Simulation summary

Q: What does r2SCAN with semicore states give for an O atom (bonded to 1 In, 1 Ga and 2 Zn at 1.95 to 2.22 Å) in amorphous InGaZnO4 (cooled at 3 K/ps) (defect-free, quenched sample 3) (remark: such values missed their lab check; a learned potential made the glass)?
A: The ¹⁷O quadrupole coupling constant (C_Q) is 3.34 MHz.